At the LAK on r2SCAN geometries level, BP:Ge (F-43m, N_Ge = 6.7×10²⁰ cm⁻³, 1.56% of P sites) (periodic neutral impurities, r2SCAN lattice of the undoped host, spin-orbit coupling neglected) (remark: the same calculation in HSE06 missed its lab check) shows an optical m* (undoped host, RBA, same hole density p) of 0.398 m_0 and a rigid-band unscreened plasma energy of the pristine host at equal hole density of 1.52 eV. At the DFT-r2SCAN level, heavily Nb-doped α-Ga2O3 (R-3c), [Nb] = 6.5×10²⁰ cm⁻³ (1.56% of Ga sites) (periodic neutral impurities, r2SCAN lattice of the undoped host, spin-orbit coupling neglected) (remark: the same calculation in HSE06 missed its lab check; dopant states pin the Fermi level, so the carrier count is an estimate) shows a rigid-band electron optical effective mass of the undoped host at equal carrier density of 0.301 m_0 and an unscreened plasmon energy of the undoped host at matched electron density in the rigid-band approximation (RBA) of 0.826 eV. At the HSE06 on r2SCAN geometries level, cubic SrTiO3 (Pm-3m) with H on 2.08% of the O sites (1.0×10²¹ cm⁻³) (periodic array of neutral dopants, at the undoped r2SCAN lattice, no spin-orbit coupling) (remark: this method missed its lab check) shows a rigid-band electron optical effective mass of the undoped host at equal carrier density of 0.692 m_0 and an unscreened plasmon energy of the undoped host at matched electron density in the rigid-band approximation (RBA) of 1.45 eV. According to DFT-r2SCAN, cubic SrTiO3 (Pm-3m) with Nb on 6.25% of the Ti sites (1.0×10²¹ cm⁻³) (periodic array of neutral dopants, at the undoped r2SCAN lattice, no spin-orbit coupling) (remark: the same calculation in HSE06 missed its lab check; forms that distort the whole host were lower) has a rigid-band electron optical effective mass of the undoped host at equal carrier density of 0.737 m_0 and an unscreened plasmon energy of the undoped host at matched electron density in the rigid-band approximation (RBA) of 1.40 eV. According to TASK on r2SCAN geometries, GaAlAs2 (P-4m2) with Zn on 3.12% of the Ga sites (3.4×10²⁰ cm⁻³) (ordered alloy, periodic array of neutral dopants, at the undoped r2SCAN lattice, no spin-orbit coupling) (remark: the same calculation in HSE06 missed its lab check) has an optical m* (undoped host, RBA, same hole density p) of 0.464 m_0 and a rigid-band unscreened plasma energy of the pristine host at equal hole density of 1.01 eV. At the TASK on r2SCAN geometries level, AlSb:Cd (F-43m, N_Cd = 5.4×10²⁰ cm⁻³, 3.12% of Al sites) (periodic impurity array (q = 0), undoped r2SCAN+rVV10 latt. params., w/o SOC) (remark: the same calculation in HSE06 missed its lab check) shows an optical m* (undoped host, RBA, same hole density p) of 0.409 m_0 and a rigid-band unscreened plasma energy of the pristine host at equal hole density of 1.34 eV. According to HSE06 on r2SCAN+rVV10 geometries, 2H-stacked WSe2 (P63/mmc) in which phosphorus substitutes for 2.08% of the selenium atoms (impurity density 6.7×10²⁰ cm⁻³) (bulk layered structure, periodically repeated neutral impurities, r2SCAN+rVV10 lattice of the pure host, spin-orbit coupling not included) (remark: this method missed its lab check) has an optical m* (undoped host, RBA, same hole density p) of 0.778 m_0 and a rigid-band unscreened plasma energy of the pristine host at equal hole density of 1.09 eV. According to LAK on r2SCAN+rVV10 geometries, 2H-stacked WS2 (P63/mmc) in which nitrogen substitutes for 1% of the sulfur atoms (impurity density 3.7×10²⁰ cm⁻³) (bulk layered structure, periodically repeated neutral impurities, r2SCAN+rVV10 lattice of the pure host, spin-orbit coupling not included) (remark: the same calculation in HSE06 missed its lab check) has an optical m* (undoped host, RBA, same hole density p) of 0.692 m_0 and a rigid-band unscreened plasma energy of the pristine host at equal hole density of 0.856 eV.